Calculated properties

Crystal & Space group & Case & Theory & Result \\
\hline
FeRh$_2$Al$_3$ & No. 123 & point defect V$_{\mathrm{Fe}}^{0}$, 24-atom cell & DFT-HSE06 & density of states within about 0.4 eV of the Fermi level 0.162 states/eV per atom \\
Co2Al5 & P63/mmc & Ti substituting for Al (next to 6 Al and 6 Co), 1 in 20 & DFT-PBEsol & density of states within about 0.4 eV of the Fermi level 0.315 states/eV per atom \\
CaMnFeSi$_2$ & No. 119 & point defect Ge$_{\mathrm{Si}}$, 10% Ge & r2SCAN+rVV10 & density of states within about 0.4 eV of the Fermi level 0.466 states/eV per atom; spin polarisation near the Fermi level -14.51 %; net spin moment of the cell 19.75 μB; largest spin moment on one atom 2.762 μB \\
FeGa4In & I4/mcm & - & DFT-r2SCAN & density of states within about 0.4 eV of the Fermi level 0.411 states/eV per atom; spin polarisation near the Fermi level -34.24 %; largest spin moment on one atom 2.047 μB \\